First-principles data

formula	space group	system	theory	remark	result
BiBr3	P-31m	Te substituting for Br, 5.56% Te	PBE+D3(BJ)	-	net spin moment of the cell 0.999 μB; largest spin moment on one atom 0.417 μB
Sc<sub>2</sub>O<sub>3</sub> (scandium sesquioxide)	P-3m1	nitrogen atom occupying an oxygen lattice site (6-fold site), 11.1% N	DFT-LDA	-	net spin moment of the cell 1 μB; largest spin moment on one atom 0.442 μB
InGaAlP<sub>3</sub>	Cm	neutral phosphorus vacancy (next to 1 Al, 1 Ga and 2 In), under +1.6% of biaxial strain in the (100) plane (on the ordered crystal's own axes), 36-atom cell	DFT-LDA	doubtful	net spin moment of the cell 0.430 μB; largest spin moment on one atom 0.044 μB
ordered Cs<sub>0.25</sub>K<sub>0.75</sub>Br	Im-3m	selenium atom occupying a bromine lattice site, 25% Se	DFT (PBE)	-	net spin moment of the cell 1 μB; largest spin moment on one atom 0.347 μB
2H-aluminum monophosphide	-	neutral phosphorus self-interstitial, 36-atom cell	DFT (PBE)	doubtful	net spin moment of the cell 0.499 μB; largest spin moment on one atom 0.069 μB
Ca<sub>2</sub>Ti<sub>2</sub>MnO<sub>8</sub>	C2/m	neutral oxygen vacancy (next to 2 Ti), 26-atom cell	DFT (PBEsol)	-	net spin moment of the cell 7.936 μB
geikielite (magnesium titanium trioxide)	R-3	niobium atom occupying a titanium lattice site, 12.5% Nb	r2SCAN meta-GGA	-	net spin moment of the cell 0.999 μB; largest spin moment on one atom 0.137 μB
marcasite-type iron diselenide	-	neutral antisite selenium on the iron sublattice, 24-atom cell	rSCAN	-	net spin moment of the cell 2 μB; largest spin moment on one atom 0.450 μB
InTe	-	neutral In vacancy in a sheet, 36-atom cell	DFT (PBEsol)	doubtful: the moment doesn't fit the electron count, so bands are partly filled on this k-mesh	net spin moment of the cell 0.826 μB; largest spin moment on one atom 0.016 μB
VInB<sub>2</sub>O<sub>6</sub>	R-3	tin atom occupying a vanadium lattice site, 1 in 4	DFT (PBE)	-	net spin moment of the cell 7.001 μB; largest spin moment on one atom 2.113 μB
In<sub>2</sub>AlP<sub>3</sub>	P3m1	germanium atom occupying a phosphorus lattice site (next to 1 Al and 3 In), 1 in 12	RPBE	doubtful: the moment doesn't fit the electron count, so bands are partly filled on this k-mesh	net spin moment of the cell 0.556 μB; largest spin moment on one atom 0.205 μB
SrPbTi2O6	P4mm	Ta substituting for Ti, 12.5% Ta	DFT (PBE)	doubtful	net spin moment of the cell 0.097 μB; largest spin moment on one atom 0.016 μB
ordered Si<sub>0.5</sub>Ge<sub>0.5</sub>	R-3m	neutral germanium vacancy, 64-atom cell	DFT (PBEsol)	doubtful	net spin moment of the cell 0.250 μB; largest spin moment on one atom 0.036 μB
SrSnF<sub>4</sub>	R-3m	sulfur atom occupying a fluorine lattice site (next to 3 Sn and 1 Sr), 1 in 16	AM05	-	net spin moment of the cell 1 μB; largest spin moment on one atom 0.219 μB
La<sub>3</sub>CuGeSe<sub>7</sub>	P6<sub>3</sub>	neutral antisite copper on the selenium sublattice (site 1 of 3), 24-atom cell	DFT (PBE)	-	net spin moment of the cell 1 μB; largest spin moment on one atom 0.077 μB
In<sub>2</sub>AlN<sub>3</sub>	P3m1	germanium atom occupying a nitrogen lattice site (next to 4 In), 16.7% Ge	DFT (PBE)	doubtful	net spin moment of the cell 0.201 μB; largest spin moment on one atom 0.020 μB
ordered Sr<sub>0.8</sub>Ca<sub>0.2</sub>Cl<sub>2</sub>	Immm	neutral calcium self-interstitial, 30-atom cell	DFT (PBEsol)	doubtful: the moment doesn't fit the electron count, so bands are partly filled on this k-mesh	net spin moment of the cell 1.652 μB; largest spin moment on one atom 0.276 μB
spinel Sn3N4	Fd-3m	neutral Sn vacancy (4-fold site), 28-atom cell	DFT (PBEsol)	-	net spin moment of the cell 3.999 μB; largest spin moment on one atom 0.519 μB
beta-BiI	C2/m	Te substituting for I (site 2 of 2), 1 in 12	PBE+D3(BJ)	doubtful: the moment doesn't fit the electron count, so bands are partly filled on this k-mesh	net spin moment of the cell 0.500 μB; largest spin moment on one atom 0.148 μB
BaHgGeSe<sub>4</sub>	Ama2	boron atom occupying a germanium lattice site, 1 in 4	DFT (PBE)	-	net spin moment of the cell 1 μB; largest spin moment on one atom 0.263 μB
Ba3CdF8	Pm	neutral F vacancy (site 6 of 8), 24-atom cell	DFT (PBEsol)	doubtful	net spin moment of the cell 0.259 μB; largest spin moment on one atom 0.018 μB
HfZrTi<sub>2</sub>O<sub>8</sub>	Cmm2	phosphorus atom occupying an oxygen lattice site (site 2 of 4), 3.12% P	DFT (PBE)	-	net spin moment of the cell 1 μB; largest spin moment on one atom 0.794 μB
SiO<sub>2</sub> (silicon(IV) oxide)	P1	neutral fluorine interstitial, 24-atom cell	DFT (PBEsol)	-	net spin moment of the cell 1 μB; largest spin moment on one atom 0.597 μB
ordered SnS<sub>1.5</sub>Se<sub>0.5</sub>	P2/m	bismuth atom occupying a selenium lattice site, 1 in 4	r2SCAN meta-GGA	doubtful	net spin moment of the cell 0.452 μB; largest spin moment on one atom 0.153 μB
rock-salt cadmium monosulfide	-	gold atom occupying a cadmium lattice site, 1 in 16	mBJ	-	net spin moment of the cell 1 μB; largest spin moment on one atom 0.311 μB
MgCd<sub>2</sub>Zn<sub>3</sub>O<sub>6</sub>	Cm	neutral cadmium vacancy (site 2 of 2), 36-atom cell	AM05+U	-	net spin moment of the cell 2 μB; largest spin moment on one atom 0.288 μB
Ba<sub>2</sub>AlTaO<sub>6</sub> (barium aluminum tantalate)	Fm-3m	cadmium atom occupying an aluminum lattice site, 1 in 4	DFT (PBEsol)	doubtful	net spin moment of the cell 1 μB; largest spin moment on one atom 0.160 μB
cubic barium metastannate	Pm-3m	neutral tin vacancy, 35-atom cell	DFT (PBEsol)	-	net spin moment of the cell 4 μB; largest spin moment on one atom 0.373 μB
Ga4TeSeS2	P3m1	Sb substituting for Te, 1 in 4	PBE+D3(BJ)	doubtful: the moment doesn't fit the electron count, so bands are partly filled on this k-mesh	net spin moment of the cell 0.556 μB; largest spin moment on one atom 0.099 μB
In<sub>3</sub>Al<sub>2</sub>NAs<sub>4</sub>	Cm	lead atom occupying an aluminum lattice site (site 2 of 2), 1 in 6	DFT-LDA	doubtful	net spin moment of the cell 0.272 μB; largest spin moment on one atom 0.017 μB
Mg<sub>2</sub>ZnO<sub>3</sub>	P-3m1	nitrogen atom occupying an oxygen lattice site (next to 6 Mg), 1 in 27	r2SCAN meta-GGA	-	net spin moment of the cell 1 μB; largest spin moment on one atom 0.618 μB
ordered Ga<sub>0.25</sub>Al<sub>0.75</sub>N	P-43m	neutral gallium vacancy, 32-atom cell	DFT (PBEsol)	-	net spin moment of the cell 3 μB; largest spin moment on one atom 0.444 μB